Within r²SCAN, LiScO2 (I41/amd) is found to have an enthalpy of formation of -3.25 eV/atom.